DFT results

1. reaction Ru(tmm)(CO)3* → Ru(CO)3* + tmm* on Ru(0001) precovered with 3.1 tmm per nm², 1.59 nm² cell, tmm: trimethylenemethane: optB88-vdW//rev-vdW-DF2 (remark: the same calculation in rev-vdW-DF2 missed its lab check on clean surfaces' barriers; only an estimate, as no saddle converged; it binds differently on the clean surface; the clean surface's value is doubtful) coverage-induced shift of the transition-state energy from its clean-surface value, both relative to the gas phase 4.83 eV
2. bixbyite In2O3 (space group Ia-3, cubic), N(O)-N(O) pair, charge +3, spin 1/2, about C1 symmetry: PBEsol on HSE06 geometries summed spin population Σρ(In) 0.10 electrons, summed spin population Σρ(N) 0.77 electrons, summed spin population Σρ(O) 0.13 electrons
3. In-Ga-Zn oxide (amorphous, 2:1:2 metal atomic ratio), O atom (bonded to 2 In and 1 Zn; 2.94 Å from the defect) at interstitial H (charge -1; as H on metal; nearest metals Zn at 1.7 Å, In at 1.8 Å, In at 2.4 Å, In at 3.1 Å and Zn at 3.6 Å): LAK on r2SCAN geometries (remark: such values missed their lab check; a learned potential made the glass; usually not the lowest form at this charge) C_Q (e²qQ/h) of ¹⁷O 4.94 MHz
4. MgNi6Si6 (space group P6/mmm, hexagonal), r2SCAN structure: LAK Sharvin conductance per unit area through the (0001) plane 0.701 ×10¹⁵ S/m², Sharvin conductance per unit area through the (10-10) plane 0.346 ×10¹⁵ S/m², Sharvin conductance per unit area through the (11-20) plane 0.350 ×10¹⁵ S/m², Sharvin conductance per unit area through the (10-11) plane 0.486 ×10¹⁵ S/m²
5. β-Ga2O3 (space group C2/m), Hf on Ga's site, octahedral Ga site, charge +1, no free-carrier scattering, 1e20 defects/cm³: r2SCAN + T-matrix and Boltzmann transport (remark: this method missed its lab check on dopants that give free carriers) mean inverse phonon lifetime at 1.5 THz from the defect mass difference alone 1.5 ns⁻¹, mean inverse phonon lifetime at 2 THz from the defect mass difference alone 8.4 ns⁻¹, mean inverse phonon lifetime at 3 THz from the defect mass difference alone 77 ns⁻¹, mean inverse phonon lifetime at 4 THz from the defect mass difference alone 53 ns⁻¹, mean inverse phonon lifetime at 6 THz from the defect mass difference alone 26 ns⁻¹
6. CH3CH(CH3)OH surface species on an Al3Ti(110) slab with aluminum termination: RPBE//rev-vdW-DF2 (remark: the same calculation in rev-vdW-DF2 missed its lab check) adsorption energy (negative values indicate binding) -0.23 eV, ΔEf (vs. CH4(g), H2O(g), H2(g)) 2.36 eV
7. sapphire (Al2O3), Si(Al)-C(O) pair, charge -3, C1 symmetry: HSE06 at r2SCAN's lattice C–Si bond length at the defect 1.705 angstrom
8. the gas-phase dissociative electron attachment e⁻ + RuOF3 → RuOF2 + F⁻: ωB97M-V//ωB97X-D3(BJ) (remark: not checked against measurements) thermochemical threshold at 0 K -0.41 eV
9. Sr–Mo pair (neutral atoms, isolated), lowest electronic state found, head-on collision, by centre-of-mass energy: scalar-relativistic MP2 (remark: not checked against measurements; less sure, as one determinant describes the pair poorly) classical turning point at 1 eV 2.480 angstrom, classical turning point at 3 eV 2.006 angstrom
10. Ar–Hf pair (neutral atoms, isolated), lowest electronic state found, classical scattering by the repulsive part of the potential, by centre-of-mass energy: scalar-relativistic CCSD(T) (remark: not checked against measurements) momentum-transport cross section for collisions at 100 eV 4.34 Å², momentum-transport cross section for collisions at 300 eV 2.60 Å², momentum-transport cross section for collisions at 1000 eV 1.37 Å²
11. centrosymmetric orthorhombic (Pbcn) Hf0.5Zr0.5O2 with Ce dopants on 6.25% of the metal sites, clamped to the polar phase's (111) plane at +2% biaxial strain, in its own lowest orientation, one quasi-random Hf15Zr15Ce2O64 cell: HSE06 on r2SCAN+rVV10 geometries (remark: not checked against measurements) energy above the polar Pca2_1 film 19.2 meV per formula unit
12. reaction (Cp)* → CHCHCHCHCH* on Rh(111) precovered with 4.0 CO per nm², 1.01 nm² cell: r2SCAN+rVV10//rev-vdW-DF2 (remark: the same calculation in rev-vdW-DF2 missed its lab check on clean surfaces' barriers; the slab's lower magnetic state isn't used) ETS − EIS, with the adsorbed reactant as initial state 1.18 eV, reverse activation barrier from the adsorbed product 0.72 eV, coverage-induced shift of the transition-state energy from its clean-surface value, both relative to the gas phase -0.29 eV
13. the reaction CoH(PF2)(PF3)2* → CoH(PF3)2* + PF2* on Al/Co-terminated CoAl(110): optB88-vdW//rev-vdW-DF2 (remark: this method puts whole depositions too far uphill; the program warned about an electronic state) reaction energy at infinite separation of the adsorbed species 0.08 eV
14. InGaZnO4 in the R3m structure with 11.1% W occupancy of the In positions (dopant density 1.4×10²¹ cm⁻³), crystal with Ga and Zn in separate layers, periodic array of neutral dopants, at the undoped r2SCAN lattice, site symmetry m, no spin-orbit coupling: LAK on r2SCAN geometries (remark: the same calculation in HSE06 missed its lab check; dopant states pin the Fermi level, so the carrier count is an estimate) calculated change in Eg with doping (host-like valence edge to host-like conduction edge) 0.054 eV
15. ScAl7N8 (space group Cm), Na on Al's site, an ordered alloy, on the 2a site with 4 N neighbours at a mean 1.91 Å: r2SCAN with HSE06 band edges + a polaron self-interaction correction (remark: a lower state may be missing; such peaks were too low in GaN) PL peak position for radiative electron capture by the -1 charge state 2.58 eV
16. amorphous In-Zn oxide (In:Zn = 1:1), In atom (bonded to 6 O; 3.48 Å from the defect) at an O vacancy (charge 0; the missing O was bonded to 1 In and 3 Zn; nearest metals Zn at 1.4 Å, Zn at 1.8 Å, Zn at 1.9 Å, In at 2.3 Å and Zn at 3.0 Å): r2SCAN (remark: not checked against measurements; a learned potential made the glass; with the core hole its sign may differ) initial-state In 1s binding energy relative to the average for indium in the defect-free film -0.15 eV, initial-state In 1s core-level binding energy shift relative to the same atom in the defect-free structure 0.05 eV